1. Zn2MnO3 (No. 9), start: HSE06: spin-polarised G0W0@HSE06 (with r2SCAN+U's spin-orbit coupling added) HSE06+G0W0 band gap with spin-orbit coupling 2.86 eV, splitting between majority- and minority-spin CBMs (HSE06-based G0W0, SOC included) 0.00 eV, energy of the lowest unoccupied d state above the CBM (G0W0 on HSE06, with SOC) 4.38 eV